DFT results

crystal & case & functional & remark & result \\
\hline
Os on α-Ga2O3(11-20) & - & r2SCAN with HSE06 band edges & this method failed its lab check & electron injection barrier 1.30 eV; hole injection barrier 3.33 eV \\
VRh contact on AlN(0001) & - & r2SCAN with HSE06 band edges & this method failed its lab check & electron injection barrier 2.94 eV; hole injection barrier 2.67 eV \\
cubic LaZn(100) on an anosovite-type Ta3N5(110) substrate & - & r2SCAN+rVV10 with HSE06 band edges & this method failed a lab check: a barrier's change between two metals on one substrate & electron injection barrier 0.23 eV; hole injection barrier 2.01 eV \\
TiN(001) on LaGaO3(120) (orthorhombic perovskite structure) & - & r2SCAN+rVV10 with HSE06 band edges & - & electron injection barrier 1.42 eV \\
ZrZn contact on c-BN(001) & - & r2SCAN with HSE06 band edges & this method failed its lab check & electron injection barrier 2.98 eV; hole injection barrier 2.80 eV \\
Hf on Cd2SeTe(001) & - & r2SCAN with HSE06 band edges & this method failed a lab check: a barrier's change between two contacts on one III–V crystal; this method failed a lab check: a barrier's change between two nitrides or other such compounds on Si or Ge & electron injection barrier -0.05 eV; hole injection barrier 1.15 eV \\
Al substituting for Si at the TiSi(010)/Si(110) interface & 1.59 x 10^14 cm^-2 & r2SCAN & an idealized interface; this method failed its lab check & electron Schottky barrier height 0.43 eV; valence-band Schottky barrier 0.35 eV \\
P63/mmc Er(10-11) on C2/c ZnSiO3(110) & - & r2SCAN+rVV10 with HSE06 band edges & this method failed a lab check: a barrier's change between two metals on one substrate; 4f levels left out & electron injection barrier 0.58 eV; hole injection barrier 4.97 eV \\
film of Ir(111) on YOF(0001) (rhombohedral oxyfluoride type) & - & r2SCAN+rVV10 with HSE06 band edges & - & electron injection barrier 3.85 eV \\
film of a-Al0.7Ti0.3O1.65 on AlGaAs2 & - & r2SCAN with hybrid band edges & a learned potential made the glass; this method failed its lab check & electron injection barrier 0.657 eV; hole injection barrier 3.669 eV \\
film of a-Al0.6Hf0.4O1.7 on InGaAs2 & - & r2SCAN with hybrid band edges, after melting in r2SCAN & this method failed its lab check & electron injection barrier 2.966 eV; hole injection barrier 3.324 eV \\
film of Cr(110) on Li2O(110) (antifluorite type) & - & r2SCAN+rVV10 with HSE06 band edges & - & electron injection barrier 2.94 eV \\
W(110) on PbO(001) (litharge structure) & - & r2SCAN+rVV10 with HSE06 band edges & - & electron injection barrier 0.60 eV \\
NiSi2 contact on Si(100), with segregated Ba & - & r2SCAN with HSE06 band edges & this method failed its lab check & electron injection barrier -0.05 eV; hole injection barrier 1.17 eV \\
CsCl-type ErMg(110) on a B3 AlSb(110) substrate & - & r2SCAN+rVV10 with HSE06 band edges & this method failed a lab check: a barrier's change between two metals on one substrate; 4f levels left out & electron injection barrier 0.81 eV; hole injection barrier 0.75 eV \\
film of Rh(001) on LiYF4(101) (scheelite type) & - & r2SCAN+rVV10 with HSE06 band edges & - & electron injection barrier 4.65 eV \\